Calculated properties

- isolated V atom on substrate-free 1T-SnS2 single layer with a cross-layer S vacancy pair on nearest-neighbour top and bottom sites, at the transition state for passing through: r2SCAN+rVV10 deformation energy of the sheet 2.10 eV
- single Ti adatom on a free-standing pristine 1H-MoSe2 monolayer, at the transition state for passing through: r2SCAN+rVV10 deformation energy of the sheet 5.19 eV
- single Zn atom on bicrystalline freestanding monolayer h-BN, 21.8° tilt boundary, 5-7 ring structure with B-B bonds, at the transition state for passing through: r2SCAN+rVV10 deformation energy of the sheet 6.93 eV
- one Ag atom adsorbed on a freestanding 1H-MoS2 monolayer bearing one upper-surface V_S, at 6% biaxial tension, at the transition state for passing through: r2SCAN+rVV10 deformation energy of the sheet 2.29 eV
- one K atom on free-standing monolayer 1H-MoTe2 with two Te vacancies, one in each face and as close as they can be, at the transition state for passing through: r2SCAN+rVV10 (remark: the highest hop lies on one face, not in the crossing) deformation energy of the sheet 2.88 eV
- single Sn atom on freestanding pristine monolayer PtS2 in the 1T phase, at the transition state for passing through: r2SCAN+rVV10 deformation energy of the sheet 7.31 eV
- one Ru atom on a free-standing graphene membrane with a F-terminated nanopore made by removing one six-membered ring, with 6 rim atoms bearing one F each, at the transition state for passing through: r2SCAN+rVV10 (remark: the highest hop lies on one face, not in the crossing) deformation energy of the sheet 2.40 eV
- single Na atom on a freestanding h-BN monolayer with a tetravacancy made by removing one nitrogen atom and its three nearest neighbours, at the transition state for passing through: r2SCAN+rVV10 deformation energy of the sheet 0.32 eV